Simulation summary

Formula & Space group & Case & Method & Remark & Result \\
\hline
β-Si3N4 & P63/m & interstitial Ta, net spin 1 μB at charge 0 and 0 μB at charge -1, in a metastable form at charge -1 & HISS & one charge is never the lowest (negative U) & total mass-weighted distortion ΔQ (0/-1) 0.72 amu^½ Å; maximum ionic displacement between the 0 and -1 charge states 0.05 angstrom \\
c-Si & - & complex formed by antimony on a lattice site and tellurium on a lattice site, net spin 0 μB at charge +3 and 1 μB at charge +2 & r²SCAN & the pair isn't bound at some charges; one charge would lose its carrier to a band & total mass-weighted distortion ΔQ (+3/+2) 2.91 amu^½ Å; maximum ionic displacement between the +3 and +2 charge states 0.25 angstrom \\
wurtzite AlN & - & nitrogen self-interstitial, net spin 1 μB at charge -2 and 0 μB at charge -3 & r²SCAN & one charge is never the lowest (negative U) & total mass-weighted distortion ΔQ (-2/-3) 1.97 amu^½ Å; maximum ionic displacement between the -2 and -3 charge states 0.32 angstrom \\
β-Ga2O3 & C2/m & Ca on Ga's site next to a vacancy of O, on the Ga site with 6 O neighbours at a mean 2.00 Å and the O site with 3 Ga neighbours at a mean 1.87 Å, net spin 1 μB at charge 0 and 0 μB at charge -1, in a metastable form at charge 0 & HSE06 & one charge is never the lowest (negative U) & total mass-weighted distortion ΔQ (0/-1) 3.68 amu^½ Å; maximum ionic displacement between the 0 and -1 charge states 0.28 angstrom \\
c-BN & - & zinc incorporated on the boron sublattice, net spin 2 μB at charge +1 and 1 μB at charge 0 & r²SCAN & one charge would lose its carrier to a band; depends on the cell's size & total mass-weighted distortion ΔQ (+1/0) 0.33 amu^½ Å; maximum ionic displacement between the +1 and 0 charge states 0.03 angstrom \\
4H-SiC & - & complex formed by germanium incorporated on the silicon sublattice and magnesium incorporated on the silicon sublattice, on the hexagonal site of Si and the quasi-cubic site of Si, net spin 2 μB at charge 0 and 1 μB at charge -1 & DD-r2SCAN & the pair isn't bound at some charges & total mass-weighted distortion ΔQ (0/-1) 0.74 amu^½ Å; maximum ionic displacement between the 0 and -1 charge states 0.07 angstrom \\
alpha-GaN & - & complex formed by aluminum incorporated on the gallium sublattice and a gallium vacancy defect, net spin 3 μB at charge 0 and 2 μB at charge -1 & r²SCAN & the spin is unsure & total mass-weighted distortion ΔQ (0/-1) 1.35 amu^½ Å; maximum ionic displacement between the 0 and -1 charge states 0.07 angstrom \\
As vacancy in the interfacial region between Al₂O₃ and the In-terminated InAs(001) substrate & - & 5.1 Å into the InAs from interface 1, the upper cation-terminated (001) face of InAs against Al2O3, at a site bonded to 4 In & HSE06 & one site in one model; one charge is only metastable; this method missed its lab check; includes rebonding & mass-weighted distortion ΔQ (+1/-1) 21.7 amu^½ Å \\
O_i near the a-HfO₂/a-InGa₃Zn₂O₈ interface & - & 0.1 Å into the amorphous HfO2 from interface 2, bonded to 1 In + 2 O at charge +2, bonded to 2 Ga + 1 In + 1 Zn at charge -2 & HSE06 & one site in one model; the glass itself may hold the carrier; the defect moves or rebonds away from this site; this method missed its lab check; includes rebonding & mass-weighted distortion ΔQ (0/-2) 23.1 amu^½ Å \\
hexagonal La2O3 & P-3m1 & Sn on La's site, net spin 1 μB at charge -2 and 0 μB at charge -3 & DD-r2SCAN & one charge is never the lowest (negative U); the same atoms are lower as another defect & total mass-weighted distortion ΔQ (-2/-3) 4.01 amu^½ Å; maximum ionic displacement between the -2 and -3 charge states 0.23 angstrom \\
interstitial O near the interface of HfSiO4 on Si(001) & - & 7.1 Å into the amorphous HfSiO4 from interface 2, the lower (001) face of Si against HfSiO4, bonded to 1 Hf + 1 O at charge 0, bonded to 1 Hf + 1 Si at charge -2 & HSE06 & one site in one model; one charge is only metastable; this method missed its lab check; includes rebonding & mass-weighted distortion ΔQ (0/-2) 18.2 amu^½ Å \\
alpha-Al₂O₃ & R3̄c, no. 167 & nitrogen incorporated on the oxygen sublattice, net spin 0 μB at charge +3 and 1 μB at charge +2 & HISS & it has rearranged away from the named sites & total mass-weighted distortion ΔQ (+3/+2) 3.57 amu^½ Å; maximum ionic displacement between the +3 and +2 charge states 0.55 angstrom \\
InGaZnO₄ & P2/m, no. 10 & complex formed by aluminum incorporated on the zinc sublattice and an oxygen self-interstitial, with its cations ordered, net spin 1 μB at charge 0 and 0 μB at charge -1 & r²SCAN & one charge is never the lowest (negative U) & total mass-weighted distortion ΔQ (0/-1) 4.24 amu^½ Å; maximum ionic displacement between the 0 and -1 charge states 0.38 angstrom \\
anatase TiO₂ & I4₁/amd, no. 141 & nickel incorporated on the titanium sublattice, net spin 2 μB at charge +2 and 1 μB at charge +1 & HSE06 & the same atoms are lower as another defect & total mass-weighted distortion ΔQ (+2/+1) 2.45 amu^½ Å; maximum ionic displacement between the +2 and +1 charge states 0.26 angstrom \\
wurtzite ZnO & P6₃mc, no. 186 & lead incorporated on the zinc sublattice, net spin 0 μB at charge +2 and 1 μB at charge +1 & r²SCAN & - & total mass-weighted distortion ΔQ (+2/+1) 1.80 amu^½ Å; maximum ionic displacement between the +2 and +1 charge states 0.18 angstrom \\
alpha-quartz GeO₂ & - & yttrium incorporated on the germanium sublattice, net spin 1 μB at charge +2 and 2 μB at charge +1 & HSE06 & it has rearranged away from the named sites; the same atoms are lower as another defect; the spin is unsure; may be a broken-symmetry spin state & total mass-weighted distortion ΔQ (+2/+1) 3.20 amu^½ Å; maximum ionic displacement between the +2 and +1 charge states 0.26 angstrom \\
monoclinic ZrO₂ & - & copper incorporated on the zirconium sublattice, net spin 1 μB at charge 0 and 0 μB at charge -1 & r²SCAN & the spin is unsure & total mass-weighted distortion ΔQ (0/-1) 2.54 amu^½ Å; maximum ionic displacement between the 0 and -1 charge states 0.24 angstrom \\
bixbyite In₂O₃ & - & complex formed by magnesium incorporated on the indium sublattice and an indium vacancy defect, on the In site with 6 O neighbours at a mean 2.18 Å and the In site with 6 O neighbours at a mean 2.19 Å, net spin 0 μB at charge -2 and 1 μB at charge -3, in a metastable form at charge -2 & HSE06 & one charge is never the lowest (negative U); the pair isn't bound at some charges & total mass-weighted distortion ΔQ (-2/-3) 7.37 amu^½ Å; maximum ionic displacement between the -2 and -3 charge states 1.32 angstrom \\
O vacancy near an interface of the ZrO₂/SiO₂/Si(001) stack & - & 0.4 Å into the amorphous SiO2 from interface 3, the second interface of SiO2 with ZrO2, at a site bonded to 1 Si + 2 Zr & HSE06 & one site in one model; a metastable level; not converged with the cell's size; this method missed its lab check; includes rebonding & mass-weighted distortion ΔQ (+2/+1) 6.5 amu^½ Å \\
zinc-blende InP & F4̄3m, no. 216 & germanium incorporated on the phosphorus sublattice, net spin 1 μB at charge 0 and 0 μB at charge -1 & DD-r2SCAN & - & total mass-weighted distortion ΔQ (0/-1) 2.21 amu^½ Å; maximum ionic displacement between the 0 and -1 charge states 0.09 angstrom \\
HfZrO₄ & Pc, no. 7 & complex formed by scandium incorporated on the hafnium sublattice and hydrogen in an interstitial position, net spin 1 μB at charge -1 and 0 μB at charge -2 & r²SCAN & one charge is never the lowest (negative U) & total mass-weighted distortion ΔQ (-1/-2) 5.56 amu^½ Å; maximum ionic displacement between the -1 and -2 charge states 0.68 angstrom \\
zinc-blende GaAs & F-43m & Se on As's site next to a vacancy of As, net spin 1 μB at charge +1 and 0 μB at charge 0 & HSE06 & one charge is never the lowest (negative U) & total mass-weighted distortion ΔQ (+1/0) 11.24 amu^½ Å; maximum ionic displacement between the +1 and 0 charge states 0.89 angstrom \\
zinc-blende ZnTe & - & copper incorporated on the zinc sublattice, net spin 1 μB at charge 0 and 0 μB at charge -1 & r²SCAN & depends on the cell's size & total mass-weighted distortion ΔQ (0/-1) 1.34 amu^½ Å; maximum ionic displacement between the 0 and -1 charge states 0.04 angstrom \\
alpha-quartz SiO₂ & - & complex formed by magnesium incorporated on the silicon sublattice and lithium in an interstitial position, net spin 1 μB at charge +2 and 2 μB at charge +1, in a metastable form at charge +1 & r²SCAN & it has rearranged away from the named sites; the same atoms are lower as another defect; one charge would lose its carrier to a band & total mass-weighted distortion ΔQ (+2/+1) 7.83 amu^½ Å; maximum ionic displacement between the +2 and +1 charge states 0.85 angstrom \\
cubic Y₂O₃ & Ia3̄, no. 206 & manganese incorporated on the yttrium sublattice, on the Y site with 6 O neighbours at a mean 2.28 Å, net spin 4 μB at charge 0 and 5 μB at charge -1 & DD-r2SCAN & - & total mass-weighted distortion ΔQ (0/-1) 3.06 amu^½ Å; maximum ionic displacement between the 0 and -1 charge states 0.30 angstrom \\
rock-salt MgO & - & platinum incorporated on the magnesium sublattice, net spin 0 μB at charge +2 and 1 μB at charge +1 & HISS & - & total mass-weighted distortion ΔQ (+2/+1) 1.67 amu^½ Å; maximum ionic displacement between the +2 and +1 charge states 0.24 angstrom \\
alpha-CaF₂ & - & oxygen incorporated on the fluorine sublattice, net spin 0 μB at charge +1 and 1 μB at charge 0 & DD-r2SCAN & - & total mass-weighted distortion ΔQ (+1/0) 5.82 amu^½ Å; maximum ionic displacement between the +1 and 0 charge states 1.01 angstrom \\
Ga on Si's site near the interface of amorphous SiO2 on amorphous InGaZnO4 & - & 1.8 Å into the amorphous SiO2 from interface 2, at a site bonded to 4 O & HSE06 & one site in one model; a metastable level; involves a charge at which the stack's own anions bond to each other; not converged with the cell's size; this method missed its lab check; includes rebonding & mass-weighted distortion ΔQ (+1/0) 9.8 amu^½ Å \\
rhombohedral LaAlO₃ & R3̄c, no. 167 & lanthanum vacancy defect, net spin 2 μB at charge -1 and 1 μB at charge -2 & HISS & - & total mass-weighted distortion ΔQ (-1/-2) 4.03 amu^½ Å; maximum ionic displacement between the -1 and -2 charge states 0.26 angstrom \\
near-interface In vacancy at HfO₂ on In-terminated InAs(001) & - & 3.5 Å into the InAs from interface 2, the lower cation-terminated (001) face of InAs against HfO2, at a site bonded to 4 As & HSE06 & one site in one model; one charge is only metastable; the defect moves or rebonds away from this site; this method missed its lab check; includes rebonding & mass-weighted distortion ΔQ (+1/0) 33.0 amu^½ Å \\
O vacancy near an interface of the Hf₀.₅Zr₀.₅O₂/SiO₂/Si(001) stack & - & 2.7 Å into the amorphous SiO2 from interface 2, the first interface of SiO2 with Hf0.5Zr0.5O2, at a site bonded to 2 Si & HSE06 & one site in one model; not converged with the cell's size; this method missed its lab check; includes rebonding & mass-weighted distortion ΔQ (+2/0) 14.9 amu^½ Å \\
tetragonal SrTiO₃ & I4/mcm, no. 140 & silver incorporated on the titanium sublattice, net spin 0 μB at charge +1 and 1 μB at charge 0 & DD-r2SCAN & the same atoms are lower as another defect; one charge is never the lowest (negative U); depends on the cell's size; may include a distortion of the host itself & total mass-weighted distortion ΔQ (+1/0) 1.91 amu^½ Å; maximum ionic displacement between the +1 and 0 charge states 0.15 angstrom \\